formula  symmetry  system  theory  remark  result
monoclinic AlGa<sub>2</sub>P<sub>3</sub>O<sub>12</sub>  C2  -  DFT-PBEsol  doubtful: it includes the strain energy of another functional's geometry  formation energy -2.26 eV per atom
orthorhombic ordered In<sub>0.6</sub>Al<sub>0.4</sub>As<sub>0.4</sub>Sb<sub>0.6</sub>  Imm2  (100) surface plane, 8.9 Å thick layer  PBE+D3(BJ)  -  ionization potential 4.73 eV